Computed values

r²SCAN run on low-density amorphous InGaZnO4 (5.53 g/cm³), O atom (neighbours Ga at 1.90 Å (which has 3 O), Ga at 1.91 Å (4 O), Ga at 1.93 Å (4 O); 2.35 Å from the defect) at an O vacancy (charge +1; the missing O was bonded to 1 In, 1 Ga and 1 Zn; nearest metals Ga at 1.7 Å, Zn at 1.9 Å, In at 2.3 Å, Ga at 2.8 Å and Ga at 3.3 Å) (remark: not checked against measurements; a learned potential made the glass; this form is never the stable one in HSE06) finished: ¹⁷O isotropic hyperfine coupling constant = -56.4 MHz, smallest-magnitude principal component of the oxygen-17 hyperfine interaction = -44.0 MHz, principal ¹⁷O hyperfine coupling constant of intermediate magnitude = -44.3 MHz, principal value of A(¹⁷O) with the largest magnitude = -81.0 MHz
HSE06 on r2SCAN geometries run on amorphous multicomponent oxide with In, Ga and Zn cations in a mole ratio of 2:1:1, O atom (neighbours Ga at 1.87 Å (which has 4 O), Zn at 1.96 Å (4 O), In at 2.20 Å (5 O); H at 2.24 Å; 2.24 Å from the defect) at an O vacancy holding two H (charge +1; as two H on metals; the missing O was bonded to 1 In, 1 Ga and 1 Zn; nearest metals Zn at 1.7 Å, Ga at 2.0 Å, In at 2.3 Å, Ga at 2.8 Å and Zn at 3.6 Å) (remark: a learned potential made the glass; the structure isn't a minimum in HSE06; this form is never the stable one in HSE06) finished: ¹⁷O isotropic hyperfine coupling constant = -22.3 MHz, smallest-magnitude principal component of the oxygen-17 hyperfine interaction = -4.1 MHz, principal ¹⁷O hyperfine coupling constant of intermediate magnitude = -4.4 MHz, principal value of A(¹⁷O) with the largest magnitude = -58.5 MHz
HSE06 on r2SCAN geometries run on amorphous multicomponent oxide with In, Ga and Zn cations in a mole ratio of 1:4:1, O atom (neighbours Ga at 1.82 Å (which has 3 O), Zn at 1.94 Å (4 O), In at 2.14 Å (6 O); 2.84 Å from the defect) at an O vacancy (charge +1; the missing O was bonded to 3 Ga; nearest metals Ga at 1.7 Å, Ga at 2.0 Å, Ga at 2.1 Å, Ga at 2.8 Å and Ga at 3.4 Å) (remark: not checked against measurements; a learned potential made the glass; this form is never the stable one in HSE06) finished: ¹⁷O isotropic hyperfine coupling constant = -51.7 MHz, smallest-magnitude principal component of the oxygen-17 hyperfine interaction = -41.7 MHz, principal ¹⁷O hyperfine coupling constant of intermediate magnitude = -41.8 MHz, principal value of A(¹⁷O) with the largest magnitude = -71.7 MHz
LAK on r2SCAN geometries run on a-GaZnO (Ga:Zn = 1:2), O atom (neighbours Ga at 1.83 Å (which has 3 O), Zn at 1.92 Å (4 O), Zn at 1.97 Å (4 O); 3.63 Å from the defect) at an O vacancy holding one H (charge 0; as H on metal; the missing O was bonded to 1 Ga and 3 Zn; nearest metals Ga at 2.0 Å, Zn at 2.0 Å, Zn at 2.3 Å, Zn at 2.6 Å and Ga at 3.5 Å) (remark: not checked against measurements; a learned potential made the glass; this form is never the stable one in HSE06) finished: ¹⁷O isotropic hyperfine coupling constant = -75.0 MHz, smallest-magnitude principal component of the oxygen-17 hyperfine interaction = -62.0 MHz, principal ¹⁷O hyperfine coupling constant of intermediate magnitude = -62.0 MHz, principal value of A(¹⁷O) with the largest magnitude = -100 MHz
LAK on r2SCAN geometries run on a-InZnO (In:Zn = 1:2), O atom (neighbours Zn at 2.04 Å (which has 5 O), In at 2.10 Å (5 O), In at 2.15 Å (6 O); 3.18 Å from the defect) at an O vacancy (charge +1; the missing O was bonded to 2 In and 1 Zn; nearest metals Zn at 1.7 Å, In at 2.1 Å, In at 2.1 Å, Zn at 2.9 Å and Zn at 3.2 Å) (remark: not checked against measurements; a learned potential made the glass; this form is never the stable one in HSE06) finished: ¹⁷O isotropic hyperfine coupling constant = -30.8 MHz, smallest-magnitude principal component of the oxygen-17 hyperfine interaction = -18.2 MHz, principal ¹⁷O hyperfine coupling constant of intermediate magnitude = -18.6 MHz, principal value of A(¹⁷O) with the largest magnitude = -55.7 MHz
HSE06 on r2SCAN geometries run on amorphous In-Ga-Zn oxide (In:Ga:Zn = 3:2:1), O atom (neighbours Zn at 2.06 Å (which has 5 O), In at 2.12 Å (4 O), In at 2.19 Å (5 O), In at 2.26 Å (6 O); 2.67 Å from the defect) at an O vacancy (charge +1; the missing O was bonded to 3 In; nearest metals In at 2.1 Å, In at 2.2 Å, In at 2.3 Å, Ga at 3.0 Å and Ga at 3.4 Å) (remark: not checked against measurements; a learned potential made the glass; it may ionize in a larger cell; this form is never the stable one in HSE06) finished: ¹⁷O isotropic hyperfine coupling constant = -54.2 MHz, smallest-magnitude principal component of the oxygen-17 hyperfine interaction = -42.2 MHz, principal ¹⁷O hyperfine coupling constant of intermediate magnitude = -42.7 MHz, principal value of A(¹⁷O) with the largest magnitude = -77.9 MHz
HSE06 on r2SCAN geometries run on a-GaZnO (Ga:Zn = 1:1), O atom (neighbours Ga at 1.85 Å (which has 4 O), Ga at 1.85 Å (3 O), Zn at 1.96 Å (4 O); 3.36 Å from the defect) at an O vacancy (charge +1; the missing O was bonded to 3 Ga; nearest metals Ga at 1.8 Å, Ga at 2.0 Å, Ga at 2.1 Å, Zn at 3.3 Å and Zn at 3.6 Å) (remark: not checked against measurements; a learned potential made the glass; this form is never the stable one in HSE06) finished: ¹⁷O isotropic hyperfine coupling constant = -68.0 MHz, smallest-magnitude principal component of the oxygen-17 hyperfine interaction = -54.7 MHz, principal ¹⁷O hyperfine coupling constant of intermediate magnitude = -55.2 MHz, principal value of A(¹⁷O) with the largest magnitude = -94.2 MHz
LAK on r2SCAN geometries run on amorphous Ga-Zn oxide (Ga:Zn = 2:1), O atom (neighbours Ga at 1.84 Å (which has 4 O), Ga at 1.87 Å (4 O), Ga at 2.13 Å (4 O); 4.8 Å from the defect) at an O vacancy holding one H (charge 0; as H on metal; the missing O was bonded to 3 Ga; nearest metals Ga at 1.5 Å, Ga at 2.0 Å, Ga at 2.7 Å, Zn at 2.8 Å and Zn at 3.4 Å) (remark: not checked against measurements; a learned potential made the glass; this form is never the stable one in HSE06) finished: ¹⁷O isotropic hyperfine coupling constant = -155 MHz, smallest-magnitude principal component of the oxygen-17 hyperfine interaction = -144 MHz, principal ¹⁷O hyperfine coupling constant of intermediate magnitude = -144 MHz, principal value of A(¹⁷O) with the largest magnitude = -179 MHz
HSE06 on r2SCAN geometries run on amorphous multicomponent oxide with In, Ga and Zn cations in a mole ratio of 1:3:2, O atom (neighbours Ga at 1.85 Å (which has 3 O), Zn at 2.01 Å (4 O), In at 2.05 Å (4 O); 2.82 Å from the defect) at an O vacancy holding one H (charge 0; as H on metal; the missing O was bonded to 2 Ga and 1 Zn; nearest metals Ga at 1.7 Å, Zn at 2.0 Å, Ga at 2.8 Å, Ga at 3.3 Å and Ga at 3.3 Å) (remark: not checked against measurements; a learned potential made the glass; it may ionize in a larger cell; this form is never the stable one in HSE06) finished: ¹⁷O isotropic hyperfine coupling constant = -69.0 MHz, smallest-magnitude principal component of the oxygen-17 hyperfine interaction = -47.0 MHz, principal ¹⁷O hyperfine coupling constant of intermediate magnitude = -48.0 MHz, principal value of A(¹⁷O) with the largest magnitude = -114 MHz
r²SCAN run on amorphous In-Ga oxide (In:Ga = 3:1), O atom (neighbours Ga at 1.91 Å (which has 5 O), In at 2.15 Å (5 O), In at 2.20 Å (5 O), In at 2.51 Å (6 O); 2.63 Å from the defect) at an O vacancy (charge +1; the missing O was bonded to 3 In and 1 Ga; nearest metals In at 2.1 Å, In at 2.1 Å, Ga at 2.4 Å, In at 2.6 Å and In at 3.6 Å) (remark: not checked against measurements; a learned potential made the glass; it may ionize in a larger cell; this form is never the stable one in HSE06) finished: ¹⁷O isotropic hyperfine coupling constant = -47.2 MHz, smallest-magnitude principal component of the oxygen-17 hyperfine interaction = -39.6 MHz, principal ¹⁷O hyperfine coupling constant of intermediate magnitude = -39.6 MHz, principal value of A(¹⁷O) with the largest magnitude = -62.3 MHz
HSE06 on r2SCAN geometries run on a-InGaO (In:Ga = 1:5), O atom (neighbours Ga at 1.82 Å (which has 4 O), Ga at 1.85 Å (4 O), In at 2.10 Å (4 O); 2.69 Å from the defect) at an O vacancy holding one H (charge 0; as H on metal; the missing O was bonded to 1 In and 2 Ga; nearest metals Ga at 1.8 Å, In at 2.1 Å, Ga at 2.7 Å, Ga at 3.5 Å and Ga at 3.6 Å) (remark: not checked against measurements; a learned potential made the glass; it may ionize in a larger cell; this form is never the stable one in HSE06) finished: ¹⁷O isotropic hyperfine coupling constant = -140 MHz, smallest-magnitude principal component of the oxygen-17 hyperfine interaction = -130 MHz, principal ¹⁷O hyperfine coupling constant of intermediate magnitude = -130 MHz, principal value of A(¹⁷O) with the largest magnitude = -159 MHz
HSE06 on r2SCAN geometries run on a-GaZnO (Ga:Zn = 1:5), O atom (neighbours Zn at 1.98 Å (which has 4 O), Zn at 2.04 Å (3 O), Zn at 2.06 Å (4 O), Zn at 2.09 Å (4 O); 3.1 Å from the defect) at an O vacancy holding one H (charge 0; as H on metal; the missing O was bonded to 2 Ga and 1 Zn; nearest metals Ga at 1.9 Å, Ga at 2.0 Å, Ga at 2.5 Å, Zn at 2.5 Å and Zn at 3.1 Å) (remark: not checked against measurements; a learned potential made the glass; this form is never the stable one in HSE06) finished: ¹⁷O isotropic hyperfine coupling constant = -93.0 MHz, smallest-magnitude principal component of the oxygen-17 hyperfine interaction = -67.0 MHz, principal ¹⁷O hyperfine coupling constant of intermediate magnitude = -67.0 MHz, principal value of A(¹⁷O) with the largest magnitude = -145 MHz
LAK on r2SCAN geometries run on amorphous multicomponent oxide with In, Ga and Zn cations in a mole ratio of 1:2:1, O atom (neighbours Ga at 1.84 Å (which has 3 O), Zn at 1.91 Å (4 O), Zn at 1.92 Å (4 O); 3.19 Å from the defect) at an O vacancy (charge +1; the missing O was bonded to 1 In and 2 Ga; nearest metals Ga at 1.7 Å, In at 2.7 Å, Ga at 2.9 Å, Ga at 3.0 Å and Zn at 3.1 Å) (remark: not checked against measurements; a learned potential made the glass; this form is never the stable one in HSE06) finished: ¹⁷O isotropic hyperfine coupling constant = -46.9 MHz, smallest-magnitude principal component of the oxygen-17 hyperfine interaction = -36.7 MHz, principal ¹⁷O hyperfine coupling constant of intermediate magnitude = -36.9 MHz, principal value of A(¹⁷O) with the largest magnitude = -67.0 MHz
LAK on r2SCAN geometries run on amorphous multicomponent oxide with In, Ga and Zn cations in a mole ratio of 2:1:2, O atom (neighbours Zn at 1.93 Å (which has 3 O), In at 2.04 Å (5 O), In at 2.09 Å (5 O); 3.02 Å from the defect) at an O vacancy (charge +1; the missing O was bonded to 1 In and 3 Zn; nearest metals Zn at 1.5 Å, Zn at 2.1 Å, In at 2.5 Å, Zn at 3.5 Å and Ga at 3.6 Å) (remark: not checked against measurements; a learned potential made the glass; it may ionize in a larger cell; this form is never the stable one in HSE06) finished: ¹⁷O isotropic hyperfine coupling constant = -29.6 MHz, smallest-magnitude principal component of the oxygen-17 hyperfine interaction = -22.7 MHz, principal ¹⁷O hyperfine coupling constant of intermediate magnitude = -23.0 MHz, principal value of A(¹⁷O) with the largest magnitude = -43.0 MHz
HSE06 on r2SCAN geometries run on amorphous multicomponent oxide with In, Ga and Zn cations in a mole ratio of 1:3:6, O atom (neighbours Ga at 1.85 Å (which has 4 O), Ga at 1.87 Å (4 O), Zn at 2.02 Å (5 O); 2.61 Å from the defect) at interstitial H (charge 0; as H on metal; nearest metals Zn at 1.8 Å, Ga at 2.8 Å, Zn at 2.9 Å, Zn at 3.0 Å and Zn at 3.2 Å) (remark: a learned potential made the glass; the structure isn't a minimum in HSE06; this form is never the stable one in HSE06) finished: ¹⁷O isotropic hyperfine coupling constant = -27.1 MHz, smallest-magnitude principal component of the oxygen-17 hyperfine interaction = -18.9 MHz, principal ¹⁷O hyperfine coupling constant of intermediate magnitude = -19.0 MHz, principal value of A(¹⁷O) with the largest magnitude = -43.5 MHz
LAK on r2SCAN geometries run on a-InZnO (In:Zn = 1:3), O atom (neighbours In at 2.05 Å (which has 6 O), In at 2.08 Å (4 O), In at 2.16 Å (6 O); 2.49 Å from the defect) at an O vacancy holding two H (charge +1; as two H on metals; the missing O was bonded to 1 In and 3 Zn; nearest metals In at 1.9 Å, Zn at 2.1 Å, Zn at 2.2 Å, Zn at 2.4 Å and In at 3.3 Å) (remark: a learned potential made the glass; the structure isn't a minimum in HSE06; this form is never the stable one in HSE06) finished: ¹⁷O isotropic hyperfine coupling constant = -19.6 MHz, smallest-magnitude principal component of the oxygen-17 hyperfine interaction = -9.1 MHz, principal ¹⁷O hyperfine coupling constant of intermediate magnitude = -9.4 MHz, principal value of A(¹⁷O) with the largest magnitude = -40.2 MHz
r²SCAN run on amorphous multicomponent oxide with In, Ga and Zn cations in a mole ratio of 3:1:1, O atom (neighbours Zn at 1.93 Å (which has 4 O), In at 2.04 Å (4 O), In at 2.21 Å (5 O), In at 2.30 Å (5 O); 2.46 Å from the defect) at an O vacancy (charge +1; the missing O was bonded to 2 In and 1 Ga; nearest metals In at 1.7 Å, Ga at 2.0 Å, In at 2.3 Å, In at 3.0 Å and In at 3.4 Å) (remark: not checked against measurements; a learned potential made the glass; it may ionize in a larger cell; this form is never the stable one in HSE06) finished: ¹⁷O isotropic hyperfine coupling constant = -76.0 MHz, smallest-magnitude principal component of the oxygen-17 hyperfine interaction = -57.0 MHz, principal ¹⁷O hyperfine coupling constant of intermediate magnitude = -59.0 MHz, principal value of A(¹⁷O) with the largest magnitude = -111 MHz